[HSE06] BaSb2O6 (space group P-31m), (0001) surface, top layer a half-occupied layer of Ba, then 3 O, from the bulk band edges: CBM depth below vacuum = 0.78 eV